Q: What does transition-state theory on r2SCAN+rVV10 with RPBE's prefactor give for Co/Ni(100) (single adatom) (remark: this method missed its lab check on barriers; the prefactor is assumed, and may be tenfold off)?
A: The atomic exchange rate per path, adatom with surface atom, at 25 °C is 1.6e-08 s⁻¹, the atomic exchange rate per path, adatom with surface atom, at 100 °C is 0.00020 s⁻¹, the atomic exchange rate per path, adatom with surface atom, at 250 °C is 9.9 s⁻¹ and the atomic exchange rate per path, adatom with surface atom, at 400 °C is 4000 s⁻¹.

Task: estimate the transition-state theory on r2SCAN+rVV10 result for isolated Ti_ad on Au(111) (biaxial tension, ε = 1.5%) (remark: not checked against measurements; the prefactor is assumed, and may be tenfold off).
Answer: atomic exchange rate per path, adatom with surface atom, at 25 °C 1.6e+08 s⁻¹, atomic exchange rate per path, adatom with surface atom, at 100 °C 1.2e+09 s⁻¹, atomic exchange rate per path, adatom with surface atom, at 250 °C 1.2e+10 s⁻¹ and atomic exchange rate per path, adatom with surface atom, at 400 °C 4.2e+10 s⁻¹

Task: estimate the transition-state theory on PBEsol with r2SCAN+rVV10's prefactor result for one Pd atom adsorbed on two epitaxial Pd monolayers constrained to the in-plane lattice of their W(110) substrate (remark: not checked against measurements; the added element's arrangement is assumed; the prefactor is assumed, and may be tenfold off).
Answer: atomic exchange rate per path, adatom with surface atom, at 25 °C 0.00063 s⁻¹, atomic exchange rate per path, adatom with surface atom, at 100 °C 0.88 s⁻¹, atomic exchange rate per path, adatom with surface atom, at 250 °C 3400 s⁻¹ and atomic exchange rate per path, adatom with surface atom, at 400 °C 330000 s⁻¹

Q: What does transition-state theory on RPBE with r2SCAN+rVV10's prefactor give for Si/Al(100) (single adatom) (remark: the same calculation in r2SCAN+rVV10 missed its lab check on barriers; may be too low, as the atom has already sunk at this saddle; the prefactor is assumed, and may be tenfold off)?
A: The atomic exchange rate per path, adatom with surface atom, at 25 °C is 770000 s⁻¹, the atomic exchange rate per path, adatom with surface atom, at 100 °C is 1.8e+07 s⁻¹, the atomic exchange rate per path, adatom with surface atom, at 250 °C is 6.6e+08 s⁻¹ and the atomic exchange rate per path, adatom with surface atom, at 400 °C is 4.9e+09 s⁻¹.

Task: estimate the transition-state theory on r2SCAN+rVV10 result for a single Mn adatom on Ag(110) (remark: this method missed its lab check on barriers; the prefactor is assumed, and may be tenfold off).
Answer: atomic exchange rate per path, adatom with surface atom, at 25 °C 1.7e+09 s⁻¹, atomic exchange rate per path, adatom with surface atom, at 100 °C 6.8e+09 s⁻¹, atomic exchange rate per path, adatom with surface atom, at 250 °C 3.4e+10 s⁻¹ and atomic exchange rate per path, adatom with surface atom, at 400 °C 8.3e+10 s⁻¹

Task: estimate the transition-state theory on r2SCAN+rVV10 with PBEsol's prefactor result for a single Mg adatom on Rh(110) (remark: this method missed its lab check on barriers; the slab's magnetism may be an artefact; the prefactor is assumed, and may be tenfold off).
Answer: atomic exchange rate per path, adatom with surface atom, at 25 °C 1.9 s⁻¹, atomic exchange rate per path, adatom with surface atom, at 100 °C 530 s⁻¹, atomic exchange rate per path, adatom with surface atom, at 250 °C 320000 s⁻¹ and atomic exchange rate per path, adatom with surface atom, at 400 °C 1.1e+07 s⁻¹

Q: What does transition-state theory on PBEsol with r2SCAN+rVV10's prefactor give for isolated W_ad on Cu(110) (biaxial tension, ε = 3%) (remark: not checked against measurements; the adatom is metastable, as it's lower once it enters or rearranges the surface; functionals disagree on its spin; the prefactor is assumed, and may be tenfold off; only a scale, as the barrier is under 3 kT)?
A: The atomic exchange rate per path, adatom with surface atom, at 250 °C is 1.3e+11 s⁻¹ and the atomic exchange rate per path, adatom with surface atom, at 400 °C is 2.4e+11 s⁻¹.